Computed values

Cu3InRh2O6 [C2/m] by WC -> conduction-band effective mass 0.65 m₀
Li3SbS3Te [R3m] by HSE06 -> conduction-band effective mass 0.59 m₀
monoclinic BKMgO3 [#15] by r²SCAN -> conduction-band effective mass 0.49 m₀
monoclinic Cd2MgS2Se2Zn [#6] by r²SCAN -> conduction-band effective mass 0.17 m₀
NaTaN2 [I-42d] by r²SCAN -> conduction-band effective mass 0.71 m₀
monoclinic InSb3Se3Te3 [#6] by r²SCAN+rVV10 (remark: doubtful: the gap is so narrow that the bands may be inverted) -> conduction-band effective mass 0.26 m₀
CaBi2S4 [R-3m] by PBEsol+D3 -> conduction-band effective mass 0.23 m₀
orthorhombic AsCa2MgSb [#36] by LDA -> conduction-band effective mass 0.28 m₀
trigonal Al6As3PSb2 [#156] by r²SCAN -> conduction-band effective mass 0.18 m₀
rhombohedral F3O4SbSn3 [#146] by PBEsol -> conduction-band effective mass 1.60 m₀
orthorhombic As5GaSc4 [#44] by OFR2 -> conduction-band effective mass 1.57 m₀
LiNbO3-type MgTiO3 [R3c] by LDA -> conduction-band effective mass 1.73 m₀
orthorhombic ordered ZnS0.6Te0.4 [#44] by r²SCAN -> conduction-band effective mass 0.16 m₀
rhombohedral CdILiTe [#160] by PBEsol+D3(BJ) -> conduction-band effective mass 0.13 m₀
triclinic In2MgSSeTe2 [#1] by PBEsol -> conduction-band effective mass 0.15 m₀
trigonal Al2GaIn3N6 [#156] by r²SCAN+D3(BJ)-ATM -> conduction-band effective mass 0.14 m₀
trigonal Ba2Sb2Sr [#164] by vdW-DF-cx -> conduction-band effective mass 0.18 m₀
monoclinic Br2I4Rb2Th [#12] by PBEsol -> conduction-band effective mass 1.41 m₀
monoclinic Cl2INa [#15] by r²SCAN -> conduction-band effective mass 0.94 m₀
orthorhombic C2HfSi [#26] by r²SCAN (remark: doubtful) -> conduction-band effective mass 0.76 m₀
triclinic Al2Ca2MgSe6 [#1] by optB86b-vdW -> conduction-band effective mass 0.32 m₀
orthorhombic CrMg2O8S [#38] by LDA (remark: doubtful) -> conduction-band effective mass 2.49 m₀
monoclinic O3SnTi [#11] by LDA (remark: doubtful) -> conduction-band effective mass 3.46 m₀
Mg4STe2Se [Pm] by r²SCAN -> conduction-band effective mass 0.25 m₀
tetragonal F2Sr2Te [#139] by PBEsol (remark: doubtful) -> conduction-band effective mass 0.45 m₀
monoclinic O6SrV2 [#12] by r²SCAN (remark: doubtful) -> conduction-band effective mass 5.83 m₀
trigonal GeHInSr [#156] by WC (remark: doubtful) -> conduction-band effective mass 0.24 m₀
rhombohedral Ga2In5P7 [#160] by r²SCAN+D4 -> conduction-band effective mass 0.18 m₀
hexagonal BaCaHP [#186] by r²SCAN -> conduction-band effective mass 1.16 m₀
monoclinic SbScSe3 [#11] by GLLB-SC -> conduction-band effective mass 0.63 m₀
trigonal HgMg3Pb2S6 [#156] by PBEsol -> conduction-band effective mass 0.26 m₀
monoclinic Be2P3SbSn2 [#5] by PBEsol+D3(BJ) -> conduction-band effective mass 0.34 m₀